Calculated properties

RPBE ΔSCF on r2SCAN+rVV10 geometries run on Ir(111)-(2×2) with 0.25 ML of O in fcc sites, surface Ir atom (bonded to 9 Ir, and to F of the adsorbate; 1.2 Å below the adsorbate-free surface's top heavy atom; one of 2 alike) beside reacted XeF2 (split into Xe (on Ir) and 2 × F (on Ir)), adsorbate coverage of 0.98 per nm² (remark: its lab check passed, but had no case like this; other products may be lower) finished: Ir 4f7/2 binding energy (referenced to the Fermi level, calibrated to one measured line) = 60.83 eV, Ir 4f7/2 CLS relative to the substrate component = 0.02 eV